Formula; Symmetry; Method; Remark; Result
CdCo3Ge2; P6/mmm; DFT-PBEsol; doubtful; spin polarization P close to the Fermi level -51.12 %
V3CrSe8; P-3m1; r2SCAN+rVV10; -; "spin polarization P close to the Fermi level 74.06 %; highest Gamma-point phonon wavenumber of the calculated cell 291.1 cm-1; maximum atom-resolved spin moment 2.810 Bohr magnetons"
RbNiH; Cmcm; DFT-r2SCAN; -; "spin polarization P close to the Fermi level -42.77 %; maximum atom-resolved spin moment 0.348 Bohr magnetons"
Er3InN; Pm-3m; DFT-PBEsol; -; "spin polarization P close to the Fermi level -92.63 %; maximum atom-resolved spin moment 2.557 Bohr magnetons"